CaSr4S5(100) surface (I4/mmm), 8.4-Å-thick slab by DFT-HSE06 => electron affinity χ 1.7 eV
Zr2MoB6 (P6/mmm), neutral Zr vacancy, 27-atom cell by DFT-PBEsol => N(E) within ~0.4 eV of EF 0.308 states/eV per atom
Nb2Mn3Pt (R-3m), Ni substituting for Pt, 1 in 4 by DFT-r2SCAN => substitutional energy 0.5 eV
hexagonal rubidium hexafluorogermanate (P63mc) by r2SCAN+D3(BJ)-ATM => calculated widest gap in the density of states around EF 7.283 eV, calculated occupied-unoccupied gap 7.283 eV
Nb8MoRh7 (Cmmm), far pair by DFT-PBEsol => N(E) within ~0.4 eV of EF 0.853 states/eV per atom
zinc metavanadate(110) surface (Amm2), 7.4-Å-thick slab by DFT-HSE06 => electron affinity χ 5.2 eV
copper zinc silicon sulfide (Pmn21), bismuth-on-zinc substitution (BiZn), 1-in-4 replacement by DFT-r2SCAN => a 7.506 Å, cell parameter along the b axis 6.409 Å, length of lattice vector c 6.186 Å, average bond length at the dopant site (4 nearest neighbors) 2.806 Å, per-atom volume change ΔV/V0 3.817 %
Ti2CAs (R-3m), Mn substituting for Ti, 1 in 14 by r2SCAN+rVV10 => N(E) within ~0.4 eV of EF 0.546 states/eV per atom
A15 V3Pd (Pm-3n), Ir substituting for V, 1 in 24 by HSEsol => N(E) within ~0.4 eV of EF 0.794 states/eV per atom
titanium dioxide-II (Pbcn), arsenic-on-titanium substitution (AsTi), 1-in-8 replacement by MACE-MPA-0+D3(BJ) (machine-learned potential) => substitutional energy 5.9 eV
Nb2VW (P4/mmm) by DFT-r2SCAN (remark: not the ground state; doubtful) => a 4.520 Å, length of lattice vector c 3.199 Å
beta-AuTi3 by HISS => N(E) within ~0.4 eV of EF 0.624 states/eV per atom
Ge10Si5C (P1) by DFT (LDA) => N(E) within ~0.4 eV of EF 0.066 states/eV per atom
TiSnO3(010) surface (P21/m), 7.5-Å-thick slab by optB86b-vdW (remark: doubtful: it includes the strain energy of another functional's geometry) => surface energy σ 0.6 J/m^2
Ca3Sn (P63/mmc), (10-11) surface, 8.2 Å film by DFT-r2SCAN => N(E) within ~0.2 eV of EF 0.908 states/eV per atom
AgSe2O5 (P-1), neutral oxygen-site vacancy (VO) (site 5 of 5), 32-atom host supercell, chemical potentials taken from the elemental phases by rVV10 => formation energy 1.5 eV